First-principles data

RPBE ΔSCF on r2SCAN+rVV10 geometries predicts that an S atom (in F3S; bonded to 3 F, and to Si of the surface) of reacted SF6 (split into F3S (on Si) and 3 × F (on Ti)) on pristine C54 TiSi₂(001) (coverage 0.64 per nm²) (remark: its lab check passed, but had no case like this; the thin slab distorts; the surface is metastable, as it has a lower form; other products may be lower) has a S 2p3/2 core-level binding energy (CLBE, Fermi-level reference, aligned to one measured peak) of 166.37 eV.
r2SCAN+rVV10//rev-vdW-DF2 gives hydrogen loss from adsorbed MoO(OH) (MoO(OH)* → MoO₂* + H*) on the Mo/Si-terminated (110) slab of tetragonal MoSi₂ (remark: the same calculation in rev-vdW-DF2 missed its lab check) an activation energy from the adsorbed reactant of 0.92 eV.